{"compound": "amorphous indium zinc oxide with an atomic In:Zn ratio of 1:5", "system": "Zn atom (bonded to 4 O at 1.90 to 2.11 Å), defect-free, quenched sample 5", "method": "r²SCAN", "remark": "such values missed their lab check; a learned potential made the glass", "⁶⁷Zn quadrupole coupling constant (C_Q) [MHz]": 20.6, "asymmetry η_Q of the quadrupole coupling tensor": 0.40}
{"compound": "amorphous indium zinc oxide with an atomic In:Zn ratio of 1:2", "system": "Zn atom (bonded to 4 O; 2.73 Å from the defect) at an O vacancy (charge +2; the missing O was bonded to 2 In and 2 Zn; nearest metals In at 2.4 Å, Zn at 2.5 Å, Zn at 2.7 Å, In at 2.8 Å and Zn at 2.9 Å)", "method": "LAK on r2SCAN geometries", "remark": "such values missed their lab check; a learned potential made the glass; includes a lasting rearrangement of the glass", "⁶⁷Zn quadrupole coupling constant (C_Q) [MHz]": 25.4}
{"compound": "amorphous gallium zinc oxide with an atomic Ga:Zn ratio of 1:5", "system": "Zn atom (neighbours O at 1.86, 1.90 and 1.99 Å; nearest metal Zn at 2.85 Å; 2.22 Å from the defect) at an O vacancy (charge +2; the missing O was bonded to 1 Ga and 3 Zn; nearest metals Zn at 2.2 Å, Zn at 2.4 Å, Zn at 2.8 Å, Ga at 2.9 Å and Ga at 3.1 Å)", "method": "HSE06 on r2SCAN geometries", "remark": "such values missed their lab check; a learned potential made the glass; includes a lasting rearrangement of the glass", "⁶⁷Zn quadrupole coupling constant (C_Q) [MHz]": 49.1, "asymmetry η_Q of the quadrupole coupling tensor": 0.70}